DFT results

gaseous Sb(CF3)Cl2, name: dichloro(trifluoromethyl)antimony; binary-encounter-Bethe (BEB) theory on Hartree-Fock orbitals with an ωB97M-V threshold (remark: not checked against measurements); total cross section for ionization by electron impact at 12 eV: 0.213 Å²; total cross section for ionization by electron impact at 15 eV: 1.19 Å²; total cross section for ionization by electron impact at 20 eV: 3.76 Å²; total cross section for ionization by electron impact at 30 eV: 8.00 Å²; total cross section for ionization by electron impact at 50 eV: 12.0 Å²; total cross section for ionization by electron impact at 70 eV: 13.2 Å²
gaseous PO2, name: phosphorus dioxide; binary-encounter-Bethe (BEB) theory on Hartree-Fock orbitals with an ωB97M-V threshold (remark: not checked against measurements); total cross section for ionization by electron impact at 12 eV: 0.0121 Å²; total cross section for ionization by electron impact at 15 eV: 0.172 Å²; total cross section for ionization by electron impact at 20 eV: 1.01 Å²; total cross section for ionization by electron impact at 30 eV: 2.66 Å²; total cross section for ionization by electron impact at 50 eV: 4.27 Å²; total cross section for ionization by electron impact at 70 eV: 4.84 Å²